Computed values

Q: What does PBE+D3(BJ) give for ordered W0.5Mo0.5Se3 [Pmma] (under an applied pressure of 0.5 GPa)?
A: The theoretical band gap is 0.00 eV.